First-principles data

formula & symmetry & theory & min. optical phonon freq. at Γ (imag. as negative) [cm⁻¹] \\
\hline
rhombohedral WMoC & R3m, no. 160 & PET-OMat-S (machine-learned potential) & 122.0 \\
orthorhombic WCr₂Si₆ & C222, no. 21 & PET-OMat-S (machine-learned potential) & 166.4 \\
tetragonal TaNbRu₂ & P4/mmm, no. 123 & PET-MAD-S 1.6 (machine-learned potential) & 89.72 \\
monoclinic Hf₄PtCd & C2/m, no. 12 & PET-MAD-S 1.6 (machine-learned potential) & 14.19 \\